AgInSnS4 (space group Imma), (211) surface
functional: r²SCAN+rVV10
surface energy: 0.6 J/m²

Al16GeSi7Se8 (space group I-4)
functional: r²SCANh
calculated band gap with spin-orbit coupling: 1.90 eV
density: 2.96 g/cm³
energy above competing phases: 60 meV/atom

Cu$_4$SnP$_{10}$ (space group R3m), (10-17) surface
functional: r²SCAN+rVV10
remark: may be polar
surface energy: 1.0 J/m²

MgCd2MnTe4 (space group Pmm2)
functional: r²SCAN
bulk modulus: 39 GPa

Zr$_3$Pd$_4$ (space group R-3), (02-21) surface
functional: r²SCAN+rVV10
surface energy: 2.0 J/m²

BiMg4Al3Cr4S16 (space group P2/m)
functional: HSE06
density: 3.36 g/cm³
energy above competing phases: 32 meV/atom

ZnHfN$_2$ (space group Pna2$_1$), (010) surface, atoms: as cut
functional: HSE06, as a correction to r²SCAN+rVV10
ionisation energy by HSE06: 5.05 eV
electron affinity by HSE06: 1.34 eV

Ca$_2$HfO$_4$ (space group Pbam)
functional: r²SCAN
depth of the self-trapped electron's level: 0.79 eV
electron self-trapping energy: 0.07 eV
self-trapping energy of an electron on a metal or metalloid: 0.07 eV

CaCo$_{15}$(CO$_3$)$_{16}$ (space group R-3)
functional: r²SCAN+U
net moment: 0.0 μB per atom

HfTaPd$_6$ (space group P4/mmm)
functional: r²SCAN
density: 13.34 g/cm³
energy above competing phases: 29 meV/atom
cohesive energy: 5.52 eV/atom
states at Fermi level: 0.33 per eV per atom

SrGdBi (space group P4/nmm)
functional: r²SCAN+rVV10
shear modulus: 23 GPa
Young's modulus: 58 GPa

Lu$_7$Y$_8$RuO$_{16}$(O$_2$)$_8$ (space group Cm)
functional: r²SCAN
density: 7.07 g/cm³
energy above competing phases: 106 meV/atom
cohesive energy: 6.36 eV/atom